Formula  Symmetry  System  Functional  Remark  Result
tungsten aluminium boride MAB phase  -  (101) single crystal, in-plane transport perpendicular to [10-1], fully diffuse surface scattering (p = 0)  r²SCAN + a Boltzmann size-effect model  not checked against measurements; its bulk resistivity comes from a calculation that missed its lab check  ρ<sub>film</sub> (5 nm, 295 K) 121 μΩ cm; ρ<sub>film</sub> (10 nm, 295 K) 90.6 μΩ cm; ρ<sub>film</sub> (20 nm, 295 K) 73.6 μΩ cm
Pt<sub>8</sub>Ti  I4/mmm  single-crystalline, (110) top surface, I ∥ [001], specularity parameter p = 0 at all surfaces  r²SCAN + a Boltzmann size-effect model  not checked against measurements; its bulk resistivity comes from a calculation that missed its lab check  ρ<sub>film</sub> (5 nm, 295 K) 18.1 μΩ cm; ρ<sub>film</sub> (10 nm, 295 K) 15.0 μΩ cm; ρ<sub>film</sub> (20 nm, 295 K) 13.1 μΩ cm
nickel monosilicide  Pmmn  top-surface normal (011), J ∥ [100], single crystal, p = 0, b > a setting  r²SCAN + a Boltzmann size-effect model  not checked against measurements; its bulk resistivity comes from a calculation that missed its lab check  ρ<sub>film</sub> (5 nm, 295 K) 24.6 μΩ cm; ρ<sub>film</sub> (10 nm, 295 K) 18.2 μΩ cm; ρ<sub>film</sub> (20 nm, 295 K) 14.7 μΩ cm
C11b tungsten silicide  -  (001) single crystal, in-plane transport perpendicular to [100], fully diffuse surface scattering (p = 0)  r²SCAN + a Boltzmann size-effect model  not checked against measurements; its bulk resistivity comes from a calculation that missed its lab check  ρ<sub>film</sub> (5 nm, 295 K) 23.3 μΩ cm; ρ<sub>film</sub> (10 nm, 295 K) 18.9 μΩ cm; ρ<sub>film</sub> (20 nm, 295 K) 16.4 μΩ cm
AlPd  P2<sub>1</sub>3  grain-boundary-free, perfectly rough surfaces (p = 0), orientationally averaged  r²SCAN + SOC + a Boltzmann size-effect model  not checked against measurements; its bulk resistivity comes from a calculation that missed its lab check; leaves out conduction by topological surface states  ρ<sub>film</sub> (5 nm, 295 K) 30.9 μΩ cm; ρ<sub>film</sub> (10 nm, 295 K) 22.6 μΩ cm; ρ<sub>film</sub> (20 nm, 295 K) 18.0 μΩ cm; ρ<sub>film</sub> (50 nm, 295 K) 15.1 μΩ cm
Al<sub>2</sub>Pt<sub>3</sub>Sr  P6/mmm  (10-11) single crystal, in-plane transport perpendicular to [-12-10], fully diffuse surface scattering (p = 0)  PBEsol + a Boltzmann size-effect model  not checked against measurements; its bulk resistivity comes from a calculation that missed its lab check; the lattice has imaginary phonons at 295 K in one or more functionals  ρ<sub>film</sub> (5 nm, 295 K) 57.7 μΩ cm; ρ<sub>film</sub> (10 nm, 295 K) 38.4 μΩ cm; ρ<sub>film</sub> (20 nm, 295 K) 27.9 μΩ cm
D022 tantalum trialuminide  -  single-crystalline D0_22 phase, (101) top surface, in-plane current with I ⟂ [010], specularity parameter p = 0 at all surfaces  r²SCAN + a Boltzmann size-effect model  not checked against measurements; its bulk resistivity comes from a calculation that missed its lab check  ρ<sub>film</sub> (5 nm, 295 K) 76.3 μΩ cm; ρ<sub>film</sub> (10 nm, 295 K) 54.1 μΩ cm; ρ<sub>film</sub> (20 nm, 295 K) 40.9 μΩ cm
rock-salt TaC  Fm-3m  averaged over orientations, single crystal with fully diffuse surfaces  r²SCAN + a Boltzmann size-effect model  not checked against measurements; its bulk resistivity comes from a calculation that missed its lab check; the phonons aren't converged  ρ<sub>film</sub> (5 nm, 295 K) 27.8 μΩ cm; ρ<sub>film</sub> (10 nm, 295 K) 24.2 μΩ cm; ρ<sub>film</sub> (20 nm, 295 K) 22.5 μΩ cm; ρ<sub>film</sub> (50 nm, 295 K) 21.5 μΩ cm
hexagonal PbPt  -  grain-boundary-free, perfectly rough surfaces (p = 0), orientationally averaged  r²SCAN + a Boltzmann size-effect model  not checked against measurements; its bulk resistivity comes from a calculation that missed its lab check  ρ<sub>film</sub> (5 nm, 295 K) 30.1 μΩ cm; ρ<sub>film</sub> (10 nm, 295 K) 24.1 μΩ cm; ρ<sub>film</sub> (20 nm, 295 K) 21.0 μΩ cm; ρ<sub>film</sub> (50 nm, 295 K) 19.3 μΩ cm
V<sub>3</sub>B<sub>2</sub>  P4/mbm  (101) single crystal, in-plane transport perpendicular to [010], fully diffuse surface scattering (p = 0)  r²SCAN + a Boltzmann size-effect model  not checked against measurements; its bulk resistivity comes from a calculation that missed its lab check  ρ<sub>film</sub> (5 nm, 295 K) 27.5 μΩ cm; ρ<sub>film</sub> (10 nm, 295 K) 19.3 μΩ cm; ρ<sub>film</sub> (20 nm, 295 K) 14.9 μΩ cm
BeAu<sub>2</sub>  I4/mmm  (100) single crystal, in-plane transport perpendicular to [010], fully diffuse surface scattering (p = 0)  r²SCAN + a Boltzmann size-effect model  not checked against measurements; its bulk resistivity comes from a calculation that missed its lab check  ρ<sub>film</sub> (5 nm, 295 K) 16.7 μΩ cm; ρ<sub>film</sub> (10 nm, 295 K) 12.3 μΩ cm; ρ<sub>film</sub> (20 nm, 295 K) 10.1 μΩ cm
Ni<sub>3</sub>Mg<sub>2</sub>P  R-3m  (10-10) single crystal, in-plane transport perpendicular to [-12-10], fully diffuse surface scattering (p = 0)  r²SCAN + a Boltzmann size-effect model  not checked against measurements; its bulk resistivity comes from a calculation that missed its lab check  ρ<sub>film</sub> (5 nm, 295 K) 14.1 μΩ cm; ρ<sub>film</sub> (10 nm, 295 K) 11.6 μΩ cm; ρ<sub>film</sub> (20 nm, 295 K) 10.5 μΩ cm
C49 TiSi2  Cmcm  (011) top surface, current along [100], single crystal with fully diffuse surfaces  r²SCAN + a Boltzmann size-effect model  not checked against measurements; its bulk resistivity comes from a calculation that missed its lab check  ρ<sub>film</sub> (5 nm, 295 K) 31.2 μΩ cm; ρ<sub>film</sub> (10 nm, 295 K) 23.0 μΩ cm; ρ<sub>film</sub> (20 nm, 295 K) 18.4 μΩ cm
InCu<sub>4</sub>Ca  F-43m  single-crystalline, (110) top surface, I ∥ [1-10], specularity parameter p = 0 at all surfaces  r²SCAN + a Boltzmann size-effect model  not checked against measurements; its bulk resistivity comes from a calculation that missed its lab check  ρ<sub>film</sub> (5 nm, 295 K) 30.7 μΩ cm; ρ<sub>film</sub> (10 nm, 295 K) 22.1 μΩ cm; ρ<sub>film</sub> (20 nm, 295 K) 17.9 μΩ cm
Cu3Au-type Ir<sub>3</sub>Sc  -  single-crystalline, (110) top surface, I ∥ [001], specularity parameter p = 0 at all surfaces  r²SCAN + a Boltzmann size-effect model  not checked against measurements; its bulk resistivity comes from a calculation that missed its lab check  ρ<sub>film</sub> (5 nm, 295 K) 28.6 μΩ cm; ρ<sub>film</sub> (10 nm, 295 K) 24.9 μΩ cm; ρ<sub>film</sub> (20 nm, 295 K) 23.0 μΩ cm
Ni<sub>2</sub>ZrSi<sub>2</sub>  I4/mmm  single-crystalline, (001) top surface, I ∥ [100], specularity parameter p = 0 at all surfaces  r²SCAN + a Boltzmann size-effect model  not checked against measurements; its bulk resistivity comes from a calculation that missed its lab check  ρ<sub>film</sub> (5 nm, 295 K) 28.2 μΩ cm; ρ<sub>film</sub> (10 nm, 295 K) 22.6 μΩ cm; ρ<sub>film</sub> (20 nm, 295 K) 19.2 μΩ cm